Computed values

- Ta4AlSi (P4/mcc), neutral B interstitial (B_{i}), pure-element reservoirs, 24-atom supercell: WC (remark: doubtful: it includes the strain energy of another functional's geometry) defect formation enthalpy ΔHf 0.55 eV
- Ta3W2Mo2P7 (P3m1), neutral B interstitial, 42-atom cell, from the pure elements: DFT-LDA (remark: doubtful: it includes the strain energy of another functional's geometry) defect formation enthalpy ΔHf 1.59 eV
- Hf2Zr2TiN5 (I4mm), neutral Zr on the Hf site (Zr_{Hf}) (site 1 of 2), pure-element reservoirs, 50-atom supercell: r²SCAN+SOC (remark: doubtful: it includes the strain energy of another functional's geometry) defect formation enthalpy ΔHf -0.16 eV
- W2MoGe2Si4 (I4mm), neutral W on the Ge site (W_{Ge}) (next to 4 Mo, 5 Si and 1 W), pure-element reservoirs, 36-atom supercell: BEEF-vdW (remark: doubtful: it includes the strain energy of another functional's geometry) defect formation enthalpy ΔHf 2.71 eV
- zinc telluride (ZnTe) (P-3m1), neutral Zn self-interstitial (Zn_{i}), 36-atom simulation cell, Zn-rich chemical potentials: HSE06+D3(BJ) (remark: doubtful: it includes the strain energy of another functional's geometry) defect formation enthalpy ΔHf 1.52 eV
- Zr2Zn3 (P4/mbm), neutral vacancy on the Zn sublattice (V_{Zn}) (9-fold site), 30-atom simulation cell, Zr-rich chemical potentials: DFT-LDA (remark: doubtful: it includes the strain energy of another functional's geometry) defect formation enthalpy ΔHf 1.78 eV
- Y4SnC2Bi (P-6m2), neutral vacancy on the Y sublattice (V_{Y}) (site 1 of 2), pure-element reservoirs, 32-atom supercell: r²SCAN (remark: doubtful) defect formation enthalpy ΔHf 4.78 eV
- TiMo3S7Se (Pm), neutral S-on-Mo antisite (next to 5 S and 1 Se), 24-atom cell, from the pure elements: vdW-DF-cx (remark: doubtful: it includes the strain energy of another functional's geometry) defect formation enthalpy ΔHf 5.22 eV